DFT results

tmm adsorbed on N-terminated ε-TaN(10-11), tmm: trimethylenemethane by rev-vdW-DF2 => shortest bond from adsorbate C to surface Ta 2.34 Å, longest C-C bond length within the adsorbate 1.46 Å